Simulation summary

Q: What does rev-vdW-DF2 give for S in place of one Si atom 5.6 Å below the Si-terminated ZrSi2(021) surface (axes c < a < b)?
A: The height h of S above the top atoms of the bare surface is -5.56 Å, the S offset from the lattice site is 0.06 Å, the nearest-neighbor S–Si distance is 2.54 Å, the nearest-neighbor S–Zr distance is 2.67 Å, the Bader charge of the sulfur atom is -1.22 e and the largest shift in a host atom's position is 0.63 Å.